Q: What does LDA+SOC give for tetragonal FeIn<sub>2</sub>S<sub>4</sub> (I-42m, tetragonal)?
A: The N(E) within ~0.2 eV of E<sub>F</sub> is 0.443 states/eV per atom, the largest local spin magnetic moment μ<sub>spin</sub> is 3.091 μB and the highest atom-resolved orbital moment m<sub>L</sub> in absolute value is 0.106 μB.

Task: estimate the revPBE0 result for monoclinic MgZn<sub>2</sub>Hg<sub>2</sub>S<sub>3</sub>Se<sub>2</sub> (C2, monoclinic) (remark: doubtful: it includes the strain energy of another functional's geometry).
Answer: alloy formation enthalpy from the I-4m2 parent compounds MgZn<sub>4</sub>S<sub>3</sub>Se<sub>2</sub> and MgHg<sub>4</sub>S<sub>3</sub>Se<sub>2</sub> 4.047 meV per atom

Task: estimate the r2SCAN result for Ag substituting for Zn in orthorhombic ZnGeN2 (Pna21) (1 in 8).
Answer: net spin magnetisation per cell 1 μB and largest local spin magnetic moment μ<sub>spin</sub> 0.257 μB

Q: What does r2SCAN+SOC give for the (10-10) surface of hexagonal Ca<sub>3</sub>Bi<sub>2</sub>Sb (P6<sub>3</sub>/mcm, hexagonal) (film 21.5 angstroms in thickness) (remark: doubtful)?
A: The E<sub>vac</sub> − E<sub>F</sub> is 3.6 eV.